According to DFT (r2SCAN), CdSnSb2 (I-42d) (+2.4% biaxial strain in the (100) plane) (remark: doubtful: differences from other cells or methods may come from unequal k-meshes, smearings or other settings; without LO-TO splitting) has a top zone-centre optical mode of 174 1/cm.

According to DFT (PBEsol), YAgSn₂S₄ (P2/m, monoclinic) (+2% uniaxial strain along [001]) has a lowest q = 0 optical phonon frequency ν_opt (minus sign if imaginary) of -35.09 1/cm.